Relaxed structures from a DFT study of Al substituting for W at the coincidence interface of tetragonal WSi2(110) with Si-terminated 3C-SiC(111)

They can include metastable forms and reference structures, such as a clean host or a free molecule. Learned potentials proposed many of the starting structures, and made any amorphous part.

A slab (AlC36Si84W23, net moment 5.7 μB), relaxed in r2SCAN with the first 30 atoms held:
144
Lattice="9.0288 0 0 4.4595 7.8506 0 0 0 34.72" pbc="T T F"
Si 7.448 2.585 14.011
Si 13.433 7.814 14.011
Si 4.469 2.589 14.061
Si 10.497 2.604 14.068
Si 5.922 5.197 14.061
Si 11.966 5.221 14.061
Si 8.931 5.202 14.188
Si 7.412 7.81 14.188
Si 10.431 7.822 14.177
C 8.975 1.719 14.557
C 4.418 4.321 14.622
C 2.96 1.752 14.811
C 5.986 1.759 14.758
C 7.391 4.272 14.752
C 10.493 4.323 14.811
C 5.844 6.931 14.752
C 8.92 6.942 14.765
C 11.994 6.95 14.758
Si 8.912 1.682 16.43
Si 4.374 4.296 16.503
Si 4.36 1.635 16.777
W 6.633 2.964 16.818
Si 11.082 5.598 16.777
W 4.332 6.918 16.818
Si 2.108 0.339 16.876
Si 6.671 0.378 16.922
W 2.113 2.98 16.853
Si 8.843 4.28 16.876
Si 6.616 5.601 16.881
W 8.863 6.908 16.993
Al 8.979 1.721 4.792
Si 4.461 2.589 6.506
Si 7.483 2.588 6.505
Si 10.471 2.589 6.504
Si 5.956 5.216 6.511
Si 8.959 5.211 6.511
Si 11.961 5.215 6.506
Si 7.434 7.83 6.511
Si 10.444 7.829 6.507
Si 13.454 7.843 6.505
C 2.96 1.721 7.131
C 5.968 1.72 7.127
C 4.446 4.338 7.108
C 7.457 4.337 7.132
C 10.466 4.338 7.131
C 5.932 6.956 7.133
C 8.942 6.954 7.137
C 11.951 6.954 7.127
C 8.98 1.721 7.225
Si 2.959 1.717 9.032
Si 5.963 1.715 9.028
Si 4.443 4.336 9.011
Si 7.457 4.338 9.034
Si 10.462 4.339 9.032
Si 5.934 6.955 9.034
Si 8.938 6.952 9.04
Si 11.943 6.952 9.028
Si 8.976 1.719 9.067
C 5.945 3.463 9.646
C 4.426 6.073 9.646
C 1.464 0.844 9.677
C 4.463 0.839 9.681
C 7.464 0.839 9.666
C 2.947 3.465 9.652
C 8.964 3.47 9.677
C 7.441 6.081 9.684
C 10.441 6.08 9.681
Si 7.46 0.837 11.547
Si 2.946 3.465 11.541
Si 5.946 3.46 11.532
Si 4.424 6.076 11.532
Si 1.461 0.845 11.563
Si 4.46 0.829 11.587
Si 8.964 3.467 11.563
Si 7.442 6.082 11.59
Si 10.431 6.082 11.587
C 7.45 2.586 12.142
C 13.436 7.815 12.142
C 4.448 2.577 12.178
C 10.485 2.597 12.18
C 5.933 5.203 12.175
C 11.945 5.209 12.178
C 10.435 7.823 12.246
C 8.94 5.19 12.254
C 7.407 7.825 12.254
Si 10.027 2.33 19.025
Si 3.22 3.624 19.025
W 3.253 1.013 19.134
W 7.769 1.016 19.142
Si 5.502 2.342 19.058
Si 7.74 3.604 19.079
W 5.477 4.938 19.116
W 9.995 4.942 19.134
Si 7.727 6.247 19.145
Si 12.262 6.241 19.058
Si 5.435 7.563 19.08
Si 9.983 7.56 19.141
Si 2.133 0.366 21.354
Si 6.66 0.37 21.361
Si 4.369 1.666 21.357
Si 8.886 1.666 21.369
W 2.108 2.977 21.378
W 6.618 2.983 21.373
Si 4.361 4.287 21.355
Si 8.88 4.287 21.354
Si 6.588 5.584 21.363
Si 11.114 5.589 21.357
W 4.342 6.894 21.373
W 8.854 6.903 21.401
W 3.251 1.014 23.636
W 7.768 1.015 23.619
Si 5.507 2.319 23.629
Si 3.223 3.625 23.627
Si 7.747 3.622 23.628
W 9.996 4.939 23.636
Si 7.734 6.251 23.637
Si 12.244 6.256 23.629
Si 5.455 7.56 23.628
Si 10.011 2.321 23.655
W 5.479 4.938 23.656
Si 9.985 7.561 23.663
Si 2.136 0.363 25.906
Si 4.366 1.665 25.906
W 2.087 2.964 25.903
W 6.629 2.967 25.884
Si 4.359 4.286 25.928
Si 8.878 4.29 25.906
Si 6.601 5.591 25.929
Si 11.112 5.587 25.906
W 4.333 6.911 25.884
W 8.874 6.914 25.903
Si 6.686 0.385 25.988
Si 8.847 1.643 25.984
W 3.251 1.014 28.052
Si 5.498 2.371 28.139
Si 7.706 3.655 28.139
W 5.48 4.939 28.055
W 9.995 4.938 28.052
Si 12.285 6.222 28.139
Si 5.463 7.508 28.139
Si 10.051 2.344 28.201
Si 3.186 3.603 28.235
Si 7.775 6.274 28.235
Si 9.939 7.533 28.202

A slab (AlC36Si84W23, net moment 8.7 μB), relaxed in r2SCAN with the first 30 atoms held:
144
Lattice="9.0288 0 0 4.4595 7.8506 0 0 0 34.72" pbc="T T F"
Si 7.448 2.585 14.011
Si 13.433 7.814 14.011
Si 4.469 2.589 14.061
Si 10.497 2.604 14.068
Si 5.922 5.197 14.061
Si 11.966 5.221 14.061
Si 8.931 5.202 14.188
Si 7.412 7.81 14.188
Si 10.431 7.822 14.177
C 8.975 1.719 14.557
C 4.418 4.321 14.622
C 2.96 1.752 14.811
C 5.986 1.759 14.758
C 7.391 4.272 14.752
C 10.493 4.323 14.811
C 5.844 6.931 14.752
C 8.92 6.942 14.765
C 11.994 6.95 14.758
Si 8.912 1.682 16.43
Si 4.374 4.296 16.503
Si 4.36 1.635 16.777
W 6.633 2.964 16.818
Si 11.082 5.598 16.777
W 4.332 6.918 16.818
Si 2.108 0.339 16.876
Si 6.671 0.378 16.922
W 2.113 2.98 16.853
Si 8.843 4.28 16.876
Si 6.616 5.601 16.881
W 8.863 6.908 16.993
Si 4.46 2.591 6.5
Si 7.47 2.596 6.519
Si 10.482 2.596 6.518
Si 5.953 5.215 6.507
Si 8.958 5.214 6.513
Si 11.963 5.213 6.5
Si 7.436 7.828 6.513
Si 10.44 7.826 6.509
Si 13.454 7.827 6.519
C 2.962 1.72 7.138
C 5.965 1.719 7.133
C 8.979 1.72 7.139
C 4.445 4.337 7.113
C 7.456 4.34 7.141
C 10.465 4.34 7.138
C 5.935 6.954 7.141
C 8.941 6.954 7.145
C 11.948 6.952 7.133
Si 2.961 1.717 9.036
Si 5.96 1.715 9.032
Si 8.976 1.719 9.038
Si 4.443 4.336 9.01
Si 7.455 4.34 9.04
Si 10.463 4.34 9.036
Si 11.943 6.949 9.032
Si 5.934 6.952 9.04
Si 8.938 6.952 9.043
C 5.944 3.463 9.648
C 4.426 6.072 9.648
C 1.459 0.846 9.667
C 4.463 0.838 9.685
C 7.467 0.841 9.655
C 2.947 3.465 9.654
C 8.964 3.465 9.667
C 7.441 6.081 9.689
C 10.44 6.08 9.685
Si 7.463 0.839 11.543
Si 2.946 3.465 11.542
Si 5.946 3.46 11.534
Si 4.424 6.075 11.534
Si 1.458 0.847 11.559
Si 4.459 0.829 11.589
Si 8.964 3.464 11.559
Si 7.442 6.081 11.593
Si 10.431 6.082 11.589
C 7.451 2.586 12.139
C 13.436 7.815 12.139
C 4.448 2.577 12.179
C 10.484 2.597 12.177
C 5.933 5.203 12.176
C 11.945 5.209 12.179
C 10.437 7.824 12.243
C 8.94 5.188 12.251
C 7.405 7.826 12.251
Si 10.028 2.332 19.024
Si 3.221 3.625 19.023
W 3.253 1.014 19.137
W 7.769 1.016 19.144
Si 5.502 2.343 19.058
Si 7.739 3.605 19.079
W 5.478 4.938 19.12
W 9.996 4.942 19.137
Si 7.726 6.247 19.142
Si 12.262 6.241 19.058
Si 5.436 7.562 19.08
Si 9.982 7.559 19.139
Si 6.659 0.37 21.349
Si 2.135 0.366 21.357
Si 4.369 1.668 21.36
Si 8.889 1.668 21.356
W 2.112 2.979 21.379
W 6.62 2.982 21.385
Si 4.363 4.289 21.354
Si 8.88 4.289 21.357
Si 6.587 5.583 21.36
Si 11.116 5.589 21.36
W 4.341 6.898 21.385
W 8.852 6.902 21.401
W 3.253 1.016 23.647
W 7.769 1.016 23.626
Si 5.505 2.328 23.636
Si 10.028 2.331 23.62
Si 3.228 3.628 23.634
Si 7.743 3.63 23.635
W 9.997 4.94 23.647
Si 7.733 6.25 23.642
Si 12.251 6.251 23.636
Si 5.46 7.553 23.635
Si 9.972 7.553 23.627
W 5.481 4.939 23.668
Si 6.644 0.361 25.841
Si 8.893 1.67 25.839
Si 2.141 0.362 25.93
Si 4.365 1.669 25.93
W 2.091 2.966 25.896
W 6.639 2.954 25.927
Si 4.362 4.288 25.927
Si 8.88 4.295 25.93
Si 6.602 5.592 25.928
Si 11.115 5.585 25.929
W 4.327 6.927 25.926
W 8.874 6.914 25.895
W 3.254 1.015 28.07
Al 7.768 1.016 28.081
W 5.483 4.941 28.057
W 9.998 4.94 28.07
Si 5.435 2.428 28.241
Si 10.09 2.366 28.228
Si 3.198 3.611 28.233
Si 7.692 3.742 28.24
Si 12.302 6.139 28.24
Si 7.768 6.271 28.233
Si 5.532 7.454 28.239
Si 9.906 7.514 28.228
